Simulation summary

DFT-r2SCAN gives Sc3VCr2CH [No. 227] a largest atom-resolved magnetic moment of 2.44 μ_B, a spontaneous magnetization of 0.43 T and a spin polarization ratio at the Fermi energy (absolute value) of 53 %.

r²SCAN+U predicts that copper magnesium oxide (CuMg2O3) [No. 71] has a largest atom-resolved magnetic moment of 0.68 μ_B, a spontaneous magnetization of 0.00 T and a ferromagnetic stabilization energy relative to the lowest competing magnetic order of -113 meV per magnetic atom.

DFT-r2SCAN gives F1 Fe1 Mo1 O4 [No. 15] a largest atom-resolved magnetic moment of 3.91 μ_B, a spontaneous magnetization of 0.00 T and a ferromagnetic stabilization energy relative to the lowest competing magnetic order of -104 meV per magnetic atom.

DFT-r2SCAN predicts that magnesium manganese ruthenium nitride (Mg2MnRuN4) [No. 2] has a largest atom-resolved magnetic moment of 2.58 μ_B and a ferromagnetic stabilization energy relative to the lowest competing magnetic order of -13.2 meV per magnetic atom.